Simulation summary

Compound, Symmetry, Case, Functional, Remark, Result
Ga4Te3Se, P3m1, "Si substituting for Ga (site 4 of 4), 1 in 16", PBE+D3(BJ), -, lattice constant a 4.011 Å; lattice constant c 16.36 Å; average distance from the dopant site to its 4 nearest neighbors 2.574 Å; relative change in mean atomic volume -0.667 %
RuCuAl4, R-3m, -, PET-OMat-S (machine-learned potential), -, "elastic stiffness c44 27.73 GPa; ν_H 0.366; aggregate compressional wave velocity V_P 5.673 km/s; speed of sound (shear waves, polycrystal) 2.611 km/s; Debye temperature (elastic) 343.2 K"
Sn2GeSe6, C2/m, -, PBE+D3(BJ), -, ΔH_f -0.28 eV atom⁻¹
TiVSiGe, Pmm2, "In_Si center, 12.5% In", DFT (r2SCAN), -, average DOS within approximately ±0.4 eV of the Fermi level 0.610 states/eV per atom
AuCuSn2(010), Imm2, 15.7 Å film, DFT (PBEsol), -, electron work function 4.53 eV
HfZrCN(110), P4/mmm, 9.2 Å film, DFT (PBE), -, average nearest-neighbor distance ⟨d_NN⟩ 2.222 Å; distance between the top and bottom atomic planes of the slab 7.087 Å; minimum nearest-neighbour distance 2.125 Å
MgCdZnO3, Cmc21, -, DFT (PBE), -, lattice constant a 3.401 Å; lattice parameter b 18.11 Å; lattice constant c 5.312 Å
ZrCoH3, Cmcm, "(100) surface, 3.5 Å film", DFT-LDA, -, electron work function 3.97 eV
TaMoSe4, -, "Bi_Ta center in a sheet, 16.7% Bi", DFT (PBE), -, electron work function 5.31 eV
PbCd4Se5(100), Imm2, 4.4 Å film, optB88-vdW, -, ionization energy 5.79 eV
GaSb-I, -, "In_Ga center, 1 in 16", DFT (PBEsol), doubtful: it includes the strain energy of another functional's geometry, substitution energy E_sub 0.18 eV
LaPd2Sb2, P4/nmm, "(100) surface, 9.4 Å film", PET-MAD-S 1.6 (machine-learned potential), -, surface energy σ 0.75 J m⁻²
AuCu3(11-20), R-3m, 6.7 Å film, DFT (PBE), "doubtful: the k-mesh, or the interpolation on it, may be too coarse", average DOS within approximately ±0.2 eV of the Fermi level 0.280 states/eV per atom
ordered Sn0.5Si0.5O2(010), Cmmm, 13.0 Å film, DFT-LDA, -, electron affinity χ 6.31 eV
cubic SrCl2(110), -, 17.1 Å film, SCAN, -, electron affinity χ 1.16 eV
Ti2CN(110), P4/mmm, 4.2 Å film, DFT (PBEsol), -, average DOS within approximately ±0.2 eV of the Fermi level 0.374 states/eV per atom
Cd2HgS2Se, P3m1, "Va_Se^0 center, under +1.6% of biaxial strain in the (0001) plane (on the ordered crystal's own axes), 24-atom cell, from the pure elements", PBE+D3, doubtful: it includes the strain energy of another functional's geometry, energy of formation 1.59 eV
HfSnS4, C2/m, -, SevenNet-0 (machine-learned potential), doubtful: it includes the strain energy of another functional's geometry, ΔH_f -0.96 eV atom⁻¹
BaAgBi(11-20), P63/mmc, 9.8 Å film, DFT (PBEsol), -, computed band-gap energy 0.34 eV
HfVB4, Immm, -, AM05, doubtful: it includes the strain energy of another functional's geometry, ΔH_f -0.86 eV atom⁻¹
W4S3O5, -, sheet, PBEsol0, doubtful, ionization energy 6.13 eV
Fe2Co3Ni3, P-4m2, -, PET-OMat-S (machine-learned potential), -, elastic stiffness c44 138.0 GPa
LiH(110), Fm-3m, 5.6 Å film, DFT (PBEsol), -, electron affinity χ 1.23 eV
diamond-cubic Ge(111), -, "9.9 Å film, hydrogen-capped", DFT (PBE), -, electron affinity χ 3.71 eV
CdPbSTe(11-20), R3m, 4.2 Å film, DFT-LDA, -, ionization energy 5.24 eV
NbSe2Br2, P-1, "two-dimensional crystal, 2 layers", PET-OMat-S+D3(BJ) (machine-learned potential), -, cleaving energy 0.31 J m⁻²
Te(001), Pm-3m, 16.0 Å film, DFT-LDA, doubtful: it includes the strain energy of another functional's geometry, surface energy σ 0.30 J m⁻²
In2TeSe, P63mc, -, DFT-LDA, -, ΔH_f -0.39 eV atom⁻¹
rock-salt RbBr, Fm-3m, "(110) surface, 19.4 Å film", DFT (PBEsol), -, electron affinity χ 1.71 eV
TaMo, Cmmm, "Sc_Ta center, 1 in 16", DFT (r2SCAN), doubtful: it includes the strain energy of another functional's geometry, substitution energy E_sub 1.22 eV
ordered Sn0.5Ge0.5, P-3m1, -, DFT (PBE), -, volume 30.5 Å3/atom
C54 TiSi2(001), -, 10.6 Å film, DFT (PBEsol), -, average nearest-neighbor distance ⟨d_NN⟩ 2.514 Å; distance between the top and bottom atomic planes of the slab 8.530 Å; minimum nearest-neighbour distance 2.492 Å